Simulation summary

adsorbate-free Ru (0001) facet, C atom (in C14H18Ru; bonded to 3 H and C; one of 2 alike) of reacted Ru(EtCp)2 (rearranged), coverage 0.99 × 10¹⁴ cm⁻² / r²SCAN ΔSCF on r²SCAN+rVV10 geometries (remark: its lab check passed, but had no case like this; other products may be lower; the hole is probably overscreened in this small cell; a charge-transfer final state, so the main line may lie higher) / E$_{B}$(C 1s) (E$_{F}$ = 0, calibrated to one experimental line) 285.40 eV
α-cristobalite SiO$_{2}$(101) with 4.9 Q³ silanols/nm², C atom (in C3MnO3; bonded to O and Mn; one of 3 alike) of the adsorbed product of the step O-H* + Mn(MeCp)(CO)3 → O-Mn(CO)3* + MeCpH, coverage 0.61 × 10¹⁴ cm⁻² / PBEsol ΔSCF on r²SCAN+rVV10 geometries (remark: its lab check passed, but had no case like this; the product may have lower forms; less sure, as electrons probably drifted into a level that the hole pulls down) / C 1s BE (vs. E$_{vac}$ of the adsorbate-free surface, one-point calibration to experiment) 292.67 eV
bare β-Si3N4(0001), C atom (bonded to O and 2 Co, and to N of the surface) of intact adsorbed dicobalt hexacarbonyl tert-butylacetylene, coverage 0.67 per nm² / r²SCAN ΔSCF on r²SCAN+rVV10 geometries (remark: its lab check passed, but had no case like this; the surface is metastable, as it has a lower form; partly dissociated, with a bond stretched by over 18%; at best metastable, as a reacted form is lower; a bond of the surface opens; less sure, as electrons probably drifted into a level that the hole pulls down) / C 1s BE (vs. E$_{vac}$ of the adsorbate-free surface, one-point calibration to experiment) 291.97 eV
amorphous HfO$_{2}$ bearing 6.7 OH groups per square nanometer, C atom (in C6H16HfN2; bonded to 3 H and N; one of 2 alike) of the adsorbed product of the step O-H* + O-Hf(NEtMe)3* → (O)2Hf(NEtMe)2* + HNEtMe (earlier: Hf(NEtMe)4 binds at O-H and loses NEtMe as HNEtMe), coverage 0.84 × 10¹⁴ cm⁻² / PBEsol ΔSCF on r²SCAN+rVV10 geometries (remark: its lab check passed, but had no case like this; one small patch, and a learned potential made the glass; the product may have lower forms) / C 1s BE (vs. E$_{vac}$ of the adsorbate-free surface, one-point calibration to experiment) 289.82 eV